Calculations on monoclinic C10H8N2O4 (C2/c) with r2SCAN+rVV10 yield a m*_DOS (electrons) of 14 m₀, an effective DOS N_c (T = 300 K) of 1.3e+21 cm⁻³, an energy separation to the next conduction band of 0.00 eV, an effective mass of a hole (m*_h) of 7.6 m₀, a m_dh* of 13 m₀ and an effective density of states in the valence band at 300 K of 1.2e+21 cm⁻³.